ScSbTe3 (space group R3m) | PBE+D3(BJ) | average volume per atom: 29.8 Å3/atom